Q: What does DFT-r2SCAN give for ScN (Fm-3m) (in shear on (110) along [1-10], other stresses relaxed) (remark: past the first instability in r2SCAN)?
A: The shortest Sc–N bond length at peak stress among bonds present in the unstrained crystal is 2.1 Å and the d_max(Sc–N) at peak stress over pairs that are neighbors at zero strain is 2.71 Å.